First-principles data

When C14H14AgN5O3 (P2/c) is calculated with r2SCAN+rVV10, the E_hull is 362 meV per atom, the cohesive energy is 4.80 eV atom⁻¹ and the calculated density is 1.87 g/cm³.
When BaLa2F8 (C2/m) is calculated with r2SCAN, the bandgap (r2SCAN, SOC not included) is 6.72 eV.
When Sc2GeAt2 (R-3m) is calculated with r2SCAN+rVV10, the effective mass of electrons is 0.49 m₀.
When YAgAu (Cmcm) is calculated with r2SCAN, the real part ε1 of the complex permittivity for 633 nm light is 0.95 and the imaginary permittivity ε″ at 633 nm is 20.
We ran r2SCAN on K6HF5 (C2/m) and found that its average volume per atom is 19.2 Å³ per atom.
When PtTiO4 (I41md) is calculated with r2SCAN, the stiffness coefficient c11 is 473 GPa, the stiffness coefficient c12 is 35.5 GPa, the stiffness coefficient c13 is 198 GPa, the stiffness coefficient c33 is 437 GPa, the stiffness coefficient c44 is 105 GPa and the stiffness coefficient c66 is 23.8 GPa.
We ran r2SCAN on Nb5W4Fe (P4/mmm) and found that its size of the spin moment per iron atom with spin-orbit interaction included is 2.10 μB.
When Cr2Rh2N (R-3m) is calculated with r2SCAN, the electric field gradient Vzz at Cr is -0.96 ×10²¹ V/m², the electric field gradient asymmetry η at the chromium nucleus is 0.67, the Cr NQCC (absolute value) is 3.49 MHz, the highest pure quadrupole resonance frequency of chromium is 1.87 MHz, the electric field gradient Vzz at Rh is -0.75 ×10²¹ V/m² and the electric field gradient asymmetry η at the rhodium nucleus is 0.72.
When NiPdAl (P4/nmm) is calculated with r2SCAN, the stiffness coefficient c11 is 182 GPa, the stiffness coefficient c12 is 179 GPa, the stiffness coefficient c13 is 140 GPa, the stiffness coefficient c33 is 240 GPa, the stiffness coefficient c44 is 46.8 GPa and the stiffness coefficient c66 is 127 GPa.
We ran r2SCAN on Mg3Pd4Ga7 (C2/m) and found that its bare plasma frequency ωpl is 4.94 eV, its RMS Fermi velocity is 7.54 ×10⁵ m/s, its resistivity–mean free path product (ρλ) is 16.1 ×10⁻¹⁶ Ω m², its smallest intraband plasma frequency is 4.14 eV, its largest intraband plasma frequency is 5.53 eV and its product of resistivity and electron mean free path along the most favourable axis is 12.8 ×10⁻¹⁶ Ω m².
When K3Ce3CdS8 (C2/m) is calculated with r2SCAN+rVV10, the average volume per atom is 28.4 Å³ per atom.
When Na2CePa2Se6 (C2/m) is calculated with HSE06, the calculated band gap Eg is 0.00 eV.
When LuSeAt (Pmmn) is calculated with r2SCAN shifted to the HSE06 gap + spin-orbit coupling, the static refractive index n(0) is 2.42, the electronic contribution to the dielectric constant is 5.88, the real part of the complex refractive index at 589 nm is 2.65, the optical birefringence (λ → ∞) is 0.146, the double refraction for 589 nm light is 0.251 and the absorption threshold for vertical transitions at α = 1 μm⁻¹ is 2.56 eV.
We ran r2SCAN shifted to the HSE06 gap on α-quartz beryllium fluoride and found that its static refractive index n(0) is 1.33, its electronic contribution to the dielectric constant is 1.76, its real part of the complex refractive index at 589 nm is 1.33, its optical birefringence (λ → ∞) is 0.001, its double refraction for 589 nm light is 0.001 and its νd is 160. As measured, BeF2 (amorphous, glass) has a refractive index of 1.27 (at 589 nm).
We ran r2SCAN on NaMgBeF5 (C2/c) and found that its Bader partial charge averaged over Na sites is 0.92 e, its Bader partial charge averaged over Mg sites is 1.80 e, its Bader partial charge averaged over Be sites is 1.78 e and its Bader partial charge averaged over F sites is -0.90 e.
When TlSbH2F8 (C2/m) is calculated with r2SCAN+rVV10, the nearest-neighbour bond length d(H–F) is 0.95 Å, the nearest-neighbour bond length d(Sb–F) is 1.89 Å and the nearest-neighbour bond length d(Tl–F) is 2.85 Å.
When LaY2Ge4 (Immm) is calculated with r2SCAN, the real part ε1 of the complex permittivity for 633 nm light is 1.4 and the imaginary permittivity ε″ at 633 nm is 14.
We ran r2SCAN on Ti4AgSi4 (C2/m) and found that its unscreened intraband plasma energy is 2.66 eV, its minimum Drude plasma frequency over polarization directions is 2.47 eV, its lowest volume plasmon energy Ep is 17.80 eV, its solar absorptance of an opaque sample is 46 %, its light transmittance τv of a 10 nm layer is 27 % and its bandwidth of hyperbolic dispersion is 0.00 eV.
When Au3Sb (Pm-3m) is calculated with r2SCAN, the avg. Bader vol. (Au) is 19.5 Å^3 and the avg. Bader vol. (Sb) is 19.4 Å^3.
When Mg2Ag6Ga3 (P-1) is calculated with r2SCAN, the silver 4d occupation number per atom is 9.8, the band center ε_4d − EF of occupied Ag states is -5.39 eV, the gallium 4s occupation number per atom is 1.5, the band center ε_4s − EF of occupied Ga states is -6.44 eV, the gallium 4p occupation number per atom is 2.8 and the band center ε_4p − EF of occupied Ga states is -3.22 eV.
We ran r2SCAN+rVV10 on C26H40P2 (P-1) and found that its electron density-of-states effective mass is 4.1 m₀, its 300 K effective density of conduction-band states NC is 2.1e+20 per cm³, its energy offset of the second conduction band from the first is 0.03 eV, its hole eff. mass is 10 m₀, its mdh* is 9.1 m₀ and its effective density of states in the valence band at room temperature is 6.8e+20 per cm³.
We ran r2SCAN+rVV10 on TlCuRhBr6 (C2) and found that its electron density-of-states effective mass is 7.6 m₀, its 300 K effective density of conduction-band states NC is 5.3e+20 per cm³, its splitting between the lowest CB and the next like-spin CB is 0.94 eV, its hole eff. mass is 5.5 m₀, its mdh* is 5.7 m₀ and its effective density of states in the valence band at room temperature is 3.4e+20 per cm³.
We ran r2SCAN on Na5AlS4 (P21/m) and found that its nearest-neighbour bond length d(Al–S) is 2.27 Å and its nearest-neighbour bond length d(Na–S) is 2.64 Å.
We ran r2SCAN+U+rVV10 on FrCoBr3 (P63/mmc) and found that its calculated smallest valence-to-conduction band separation at the same k-point is 2.68 eV and its calculated SOC-corrected band gap is 2.54 eV.